Simulation summary

1. beta-magnesium orthosilicate, gap: HSE06, wavelength: 589, thickness: 500: r2SCAN meta-GGA computed E$_{P}$ at the smallest direct gap 0.72 eV
2. KNbO2 (space group P63/mmc), gap: HSE06, wavelength: 589, thickness: 500: r2SCAN meta-GGA computed E$_{P}$ at the smallest direct gap 2.97 eV
3. Ti$_{16}$Ge$_{8}$O$_{47}$Te (space group P1), gap: HSE06, wavelength: 589, thickness: 500: r2SCAN meta-GGA computed E$_{P}$ at the smallest direct gap 0.00 eV
4. yttrium hafnium niobium oxide Y$_{4}$HfNb$_{2}$O$_{12}$ (space group C2/m), gap: HSE06, wavelength: 589, thickness: 500: r2SCAN meta-GGA computed E$_{P}$ at the smallest direct gap 0.00 eV
5. ordered MgSe$_{0.5}$S$_{0.5}$ (space group Pnma), gap: HSE06, wavelength: 589, thickness: 500: r2SCAN meta-GGA computed E$_{P}$ at the smallest direct gap 3.14 eV
6. Li$_{4}$Sr$_{4}$Sb$_{3}$As (space group Pm), gap: HSE06, wavelength: 589, thickness: 500: r2SCAN meta-GGA computed E$_{P}$ at the smallest direct gap 0.04 eV
7. Mg7RuMo16O56 (space group P1), gap: HSE06, wavelength: 589, thickness: 500: r2SCAN meta-GGA computed E$_{P}$ at the smallest direct gap 0.01 eV
8. Na$_{4}$Ga$_{3}$Ge$_{3}$O$_{12}$(OH) (space group R3c), gap: HSE06, wavelength: 589, thickness: 500: r2SCAN meta-GGA computed E$_{P}$ at the smallest direct gap 0.59 eV
9. Ba$_{7}$Sr$_{6}$Hg(O$_{2}$)$_{14}$ (space group P$\bar{1}$), gap: HSE06, wavelength: 589, thickness: 500: r2SCAN meta-GGA computed E$_{P}$ at the smallest direct gap 0.00 eV
10. scandium pyrogermanate (space group Fd$\bar{3}$m), gap: HSE06, wavelength: 589, thickness: 500: r2SCAN meta-GGA computed E$_{P}$ at the smallest direct gap 0.14 eV